First-principles data

When rhombohedral Cu2SrLi2As2 in R-3m is calculated with r2SCAN, the spectral width of the indefinite-permittivity range is 0.00 eV and the average interband contribution to Im(ε) in the 800–2500 nm range is 0.66.
We ran r2SCAN on tetragonal SnGaAu2Ca in P4/nmm and found that its spectral width of the indefinite-permittivity range is 0.00 eV and its average interband contribution to Im(ε) in the 800–2500 nm range is 34.
We ran r2SCAN on tetragonal SnAl2Ti5 in I4/mmm and found that its spectral width of the indefinite-permittivity range is 0.00 eV and its average interband contribution to Im(ε) in the 800–2500 nm range is 44.
We ran r2SCAN on orthorhombic Sn3Rh5 in Pbam and found that its spectral width of the indefinite-permittivity range is 0.00 eV and its average interband contribution to Im(ε) in the 800–2500 nm range is 44.
We ran r2SCAN on orthorhombic PdZr3N in Cmcm and found that its spectral width of the indefinite-permittivity range is 0.00 eV and its average interband contribution to Im(ε) in the 800–2500 nm range is 34.
When tetragonal Pd2SrAsP in I4/mmm is calculated with r2SCAN, the spectral width of the indefinite-permittivity range is 0.00 eV and the average interband contribution to Im(ε) in the 800–2500 nm range is 25.
When tetragonal InIrLa2C in P4/mmm is calculated with r2SCAN, the spectral width of the indefinite-permittivity range is 0.00 eV and the average interband contribution to Im(ε) in the 800–2500 nm range is 29.
When orthorhombic W14VNb in Cmmm is calculated with r2SCAN, the spectral width of the indefinite-permittivity range is 0.00 eV and the average interband contribution to Im(ε) in the 800–2500 nm range is 27.
When W2Rh9Pt in P4/mmm is calculated with r2SCAN, the spectral width of the indefinite-permittivity range is 0.00 eV and the average interband contribution to Im(ε) in the 800–2500 nm range is 80.
When hexagonal GaZnRh3Ca in P-6m2 is calculated with r2SCAN, the spectral width of the indefinite-permittivity range is 0.00 eV and the average interband contribution to Im(ε) in the 800–2500 nm range is 51.
We ran r2SCAN on tetragonal NiTi2 in I4/mcm and found that its spectral width of the indefinite-permittivity range is 0.00 eV and its average interband contribution to Im(ε) in the 800–2500 nm range is 52.
We ran r2SCAN on Mg3Cu2Zn in P4/mmm and found that its spectral width of the indefinite-permittivity range is 0.00 eV and its average interband contribution to Im(ε) in the 800–2500 nm range is 33.